Relaxed structures from a DFT study of ZrN (Fm-3m); under a constant hydrostatic pressure of 4 GPa, in tension along [100]

They can include metastable forms, forms that only their symmetry keeps from distorting, and reference structures, such as a clean host or a free molecule. Many lattices were held, and may come from another functional.

The crystal (ZrN), relaxed in r2SCAN with its tensile strain held at 1% and its other strains free, under a hydrostatic pressure of 4 GPa:
{"group": "I4/mmm", "cell": {"a": 3.221, "c": 4.609}, "sites": [["N", "2b", 0, 0, 0.5], ["Zr", "2a", 0, 0, 0]]}

The crystal (ZrN), relaxed in r2SCAN with its tensile strain held at 2.5% and its other strains free, under a hydrostatic pressure of 4 GPa:
{"group": "I4/mmm", "cell": {"a": 3.213, "c": 4.678}, "sites": [["N", "2b", 0, 0, 0.5], ["Zr", "2a", 0, 0, 0]]}

The crystal (ZrN), relaxed in r2SCAN with its tensile strain held at 5% and its other strains free, under a hydrostatic pressure of 4 GPa:
{"group": "I4/mmm", "cell": {"a": 3.202, "c": 4.792}, "sites": [["N", "2b", 0, 0, 0.5], ["Zr", "2a", 0, 0, 0]]}

The crystal (ZrN), relaxed in r2SCAN with its tensile strain held at 7.5% and its other strains free, under a hydrostatic pressure of 4 GPa:
{"group": "I4/mmm", "cell": {"a": 3.191, "c": 4.906}, "sites": [["N", "2b", 0, 0, 0.5], ["Zr", "2a", 0, 0, 0]]}

The crystal (ZrN), relaxed in r2SCAN with its tensile strain held at 10% and its other strains free, under a hydrostatic pressure of 4 GPa:
{"group": "I4/mmm", "cell": {"a": 3.181, "c": 5.02}, "sites": [["N", "2b", 0, 0, 0.5], ["Zr", "2a", 0, 0, 0]]}

The crystal (ZrN), relaxed in r2SCAN with its tensile strain held at 15% and its other strains free, under a hydrostatic pressure of 4 GPa:
{"group": "I4/mmm", "cell": {"a": 3.16, "c": 5.248}, "sites": [["N", "2b", 0, 0, 0.5], ["Zr", "2a", 0, 0, 0]]}

The crystal (ZrN), relaxed in r2SCAN with its tensile strain held at 17.5% and its other strains free, under a hydrostatic pressure of 4 GPa:
{"group": "I4/mmm", "cell": {"a": 3.15, "c": 5.362}, "sites": [["N", "2b", 0, 0, 0.5], ["Zr", "2a", 0, 0, 0]]}

The crystal (ZrN), relaxed in r2SCAN with its tensile strain held at 12.5% and its other strains free, under a hydrostatic pressure of 4 GPa:
{"group": "I4/mmm", "cell": {"a": 3.171, "c": 5.134}, "sites": [["N", "2b", 0, 0, 0.5], ["Zr", "2a", 0, 0, 0]]}

The crystal (ZrN), relaxed in PBEsol with its tensile strain held at 1% and its other strains free, under a hydrostatic pressure of 4 GPa:
{"group": "I4/mmm", "cell": {"a": 3.199, "c": 4.577}, "sites": [["N", "2b", 0, 0, 0.5], ["Zr", "2a", 0, 0, 0]]}

The crystal (ZrN), relaxed in PBEsol with its tensile strain held at 2.5% and its other strains free, under a hydrostatic pressure of 4 GPa:
{"group": "I4/mmm", "cell": {"a": 3.192, "c": 4.645}, "sites": [["N", "2b", 0, 0, 0.5], ["Zr", "2a", 0, 0, 0]]}

The crystal (ZrN), relaxed in PBEsol with its tensile strain held at 5% and its other strains free, under a hydrostatic pressure of 4 GPa:
{"group": "I4/mmm", "cell": {"a": 3.181, "c": 4.758}, "sites": [["N", "2b", 0, 0, 0.5], ["Zr", "2a", 0, 0, 0]]}

The crystal (ZrN), relaxed in PBEsol with its tensile strain held at 7.5% and its other strains free, under a hydrostatic pressure of 4 GPa:
{"group": "I4/mmm", "cell": {"a": 3.172, "c": 4.871}, "sites": [["N", "2b", 0, 0, 0.5], ["Zr", "2a", 0, 0, 0]]}

The crystal (ZrN), relaxed in PBEsol with its tensile strain held at 10% and its other strains free, under a hydrostatic pressure of 4 GPa:
{"group": "I4/mmm", "cell": {"a": 3.162, "c": 4.985}, "sites": [["N", "2b", 0, 0, 0.5], ["Zr", "2a", 0, 0, 0]]}

The crystal (ZrN), relaxed in PBEsol with its tensile strain held at 15% and its other strains free, under a hydrostatic pressure of 4 GPa:
{"group": "I4/mmm", "cell": {"a": 3.141, "c": 5.211}, "sites": [["N", "2b", 0, 0, 0.5], ["Zr", "2a", 0, 0, 0]]}

The crystal (ZrN), relaxed in PBEsol with its tensile strain held at 17.5% and its other strains free, under a hydrostatic pressure of 4 GPa:
{"group": "I4/mmm", "cell": {"a": 3.131, "c": 5.324}, "sites": [["N", "2b", 0, 0, 0.5], ["Zr", "2a", 0, 0, 0]]}

The crystal (ZrN), relaxed in PBEsol with its tensile strain held at 12.5% and its other strains free, under a hydrostatic pressure of 4 GPa:
{"group": "I4/mmm", "cell": {"a": 3.152, "c": 5.098}, "sites": [["N", "2b", 0, 0, 0.5], ["Zr", "2a", 0, 0, 0]]}

The crystal (ZrN), relaxed in RPBE with its tensile strain held at 1% and its other strains free, under a hydrostatic pressure of 4 GPa:
{"group": "I4/mmm", "cell": {"a": 3.243, "c": 4.64}, "sites": [["N", "2b", 0, 0, 0.5], ["Zr", "2a", 0, 0, 0]]}

The crystal (ZrN), relaxed in RPBE with its tensile strain held at 2.5% and its other strains free, under a hydrostatic pressure of 4 GPa:
{"group": "I4/mmm", "cell": {"a": 3.235, "c": 4.709}, "sites": [["N", "2b", 0, 0, 0.5], ["Zr", "2a", 0, 0, 0]]}

The crystal (ZrN), relaxed in RPBE with its tensile strain held at 5% and its other strains free, under a hydrostatic pressure of 4 GPa:
{"group": "I4/mmm", "cell": {"a": 3.223, "c": 4.824}, "sites": [["N", "2b", 0, 0, 0.5], ["Zr", "2a", 0, 0, 0]]}

The crystal (ZrN), relaxed in RPBE with its tensile strain held at 7.5% and its other strains free, under a hydrostatic pressure of 4 GPa:
{"group": "I4/mmm", "cell": {"a": 3.213, "c": 4.938}, "sites": [["N", "2b", 0, 0, 0.5], ["Zr", "2a", 0, 0, 0]]}

The crystal (ZrN), relaxed in RPBE with its tensile strain held at 10% and its other strains free, under a hydrostatic pressure of 4 GPa:
{"group": "I4/mmm", "cell": {"a": 3.202, "c": 5.053}, "sites": [["N", "2b", 0, 0, 0.5], ["Zr", "2a", 0, 0, 0]]}

The crystal (ZrN), relaxed in RPBE with its tensile strain held at 15% and its other strains free, under a hydrostatic pressure of 4 GPa:
{"group": "I4/mmm", "cell": {"a": 3.179, "c": 5.283}, "sites": [["N", "2b", 0, 0, 0.5], ["Zr", "2a", 0, 0, 0]]}

The crystal (ZrN), relaxed in RPBE with its tensile strain held at 12.5% and its other strains free, under a hydrostatic pressure of 4 GPa:
{"group": "I4/mmm", "cell": {"a": 3.19, "c": 5.168}, "sites": [["N", "2b", 0, 0, 0.5], ["Zr", "2a", 0, 0, 0]]}
